Computed values

With r2SCAN, we obtain for Li4SiO4 (space group Cmcm, #63) a m_e*[100] of 0.59 mₑ, an electron m* (∥ b) of 0.64 mₑ and an electron effective mass along the c axis of 0.69 mₑ.
With r²SCAN+U, we obtain for NiFeP2O8 (space group R3, #146) an in-plane electron effective mass m*_ab of 1.9 mₑ.